Computed values

r²SCAN predicts that rhombohedral NiCoSi$_4$ (#166) (+0.75% [11$\bar{2}$0] uniaxial strain) has a calculated electronic band gap of 0.0 eV.

LDA predicts that orthorhombic ordered Ge$_{0.875}$Si$_{0.125}$ (#25) (under biaxial strain of +3% in the (100) plane, other dimensions fixed) has a calculated electronic band gap of 0.0 eV.

HSE03 predicts that trigonal YLaO$_3$ (#156) has a calculated electronic band gap of 5.3 eV.

BLYP predicts that trigonal AlGa$_2$P$_2$As (#156) has a calculated electronic band gap of 1.3 eV.

HSE06@PBE predicts that WMoO6 (Cmm2) (at 6 GPa) has a calculated electronic band gap of 2.6 eV.

r²SCAN predicts that tetragonal Zn$_2$Fe$_6$BN (#123) has a calculated electronic band gap of 0.0 eV.

r2SCAN+rVV10 gives orthorhombic ScHfB$_2$ (#26) a calculated electronic band gap of 0.0 eV.

GGA-PBE predicts that monoclinic Ni$_2$PdIrSi$_4$ (#6) ((010) plane strained biaxially by +1%) has a calculated electronic band gap of 0.0 eV.

GGA-PBEsol gives Mg3Cd3SeTe5 (P3m1) (+2.4% biaxial strain in the (10-10) plane) a calculated electronic band gap of 0.5 eV.

mBJ predicts that InAl3Se6 (Cm) has a calculated electronic band gap of 1.4 eV.

Experimentally, Mg0.5Zn0.5O (alloy) has a band gap of 4.5 eV (film). HSE06@PBE predicts that rhombohedral ordered Mg$_{0.5}$Zn$_{0.5}$O (#166) ((0001) plane strained biaxially by +1.6%) has a calculated electronic band gap of 4.3 eV.

PBE0 gives wolframite-type VInO$_4$ a calculated electronic band gap of 3.7 eV.